Calculated properties

Compound & Case & Theory & Remark & Quadrupole coupling C_Q of ¹⁷O [MHz] \\
\hline
low-density amorphous InGaZnO$_4$ (5.24 g/cm³) & O atom (bonded to 1 In and 2 Ga; 2.88 Å from the defect) at interstitial H (charge -1; as a hydroxyl; nearest metals Ga at 2.4 Å, Zn at 2.8 Å, In at 2.9 Å, Ga at 3.0 Å and Ga at 3.2 Å) & LAK on r2SCAN geometries & such values missed their lab check; a learned potential made the glass; it may ionize in a larger cell; metals trap two of the electrons, and in HSE06 such forms are almost never as stable as charge +1; includes a lasting rearrangement of the glass & 3.95 \\